Simulation summary

YFeB in P4/nmm by rMS-RPBEl -> DOS near EF (about ±0.2 eV) 0.629 states/eV per atom, electron spin polarization in an energy window around EF -22.93 %, maximum spin magnetic moment on a single atom 1.588 Bohr magnetons
beta-W-type Nb₃In, +2% biaxial strain in (001), no Poisson relaxation by DFT-PBEsol -> DOS near EF (about ±0.2 eV) 1.609 states/eV per atom, strain energy 15.03 meV per atom, mean in-plane stress (negative in compression) 6.693 GPa
MgCuZn2O4 in I-42m by DFT-r2SCAN -> DOS near EF (about ±0.2 eV) 0.606 states/eV per atom, electron spin polarization in an energy window around EF -99.91 %, maximum spin magnetic moment on a single atom 0.602 Bohr magnetons
Nb₅Sn in Cmmm, No. 65 by DFT (LDA) -> DOS near EF (about ±0.2 eV) 0.861 states/eV per atom
NbMoWSSe₅ in Cm, No. 8, +3.6% biaxial strain in (001), no Poisson relaxation by r²SCAN+D3(BJ) -> DOS near EF (about ±0.2 eV) 0.290 states/eV per atom, strain energy 34.36 meV per atom, mean in-plane stress (negative in compression) 7.262 GPa
ZrGa2-type TiAl₂ by DFT-HSE06 -> DOS near EF (about ±0.2 eV) 0.295 states/eV per atom
FePt₅ in P4/mmm, No. 123 by DFT-PBEsol -> DOS near EF (about ±0.2 eV) 1.289 states/eV per atom, electron spin polarization in an energy window around EF 5.76 %, GH 81.76 GPa, Young's modulus (Voigt–Reuss–Hill average) 222.5 GPa, C11 449.8 GPa, C12 153.5 GPa
YPo in Fm3̄m, No. 225 by PBEsol+SOC -> DOS near EF (about ±0.2 eV) 0.656 states/eV per atom
Fe₃Sn₂Ge in P6/mmm, No. 191, uud spin arrangement by mTASK (remark: doubtful) -> DOS near EF (about ±0.2 eV) 0.532 states/eV per atom
NbMoRuCo in F4̄3m, No. 216, uniaxially strained by +2.4% along [111], zero transverse strain by DFT-PBEsol -> DOS near EF (about ±0.2 eV) 1.712 states/eV per atom, mean Fermi speed 1.790 10⁵ m/s, electron spin polarization in an energy window around EF -25.82 %, maximum spin magnetic moment on a single atom 0.860 Bohr magnetons, MCA energy (positive for easy-axis anisotropy) -0.005 meV per atom, magneto-crystalline anisotropy energy (MAE) per volume (positive values favour an easy axis) -0.060 MJ/m³
BaSrIrMg in R3m, No. 160, +2.4% biaxial strain in (0001), no Poisson relaxation by DFT-r2SCAN -> DOS near EF (about ±0.2 eV) 0.718 states/eV per atom, strain energy 10.23 meV per atom, mean in-plane stress (negative in compression) 1.814 GPa
TaRhNi₂ in P4/mmm, No. 123 by r²SCAN+SOC -> DOS near EF (about ±0.2 eV) 0.287 states/eV per atom